Computed values

Q: What does LDA give for an antiparallel bilayer of H-WTe2 on GaS in AbbA CbC stacking (atomic planes listed from the bottom, A/B/C for anions, layers strained to share one in-plane unit cell) (remark: not checked against measurements)?
A: The energy relative to AbbA BaB stacking is 23.25 meV per unit cell, the interlayer spacing between the facing atomic planes is 3.280 Å, the electrostatic potential step (vacuum above minus below) is 15.2 mV, the interlayer shear mode of rigid layers is 12.2 cm-1 and the interlayer breathing mode of rigid layers is 23.1 cm-1.